Simulation summary

According to r2SCAN, La2Ni2O5 (space group P42/m) has a B_0 of 146 GPa.
At the WC level, Po (space group Pm-3m) shows a B_0 of 52 GPa.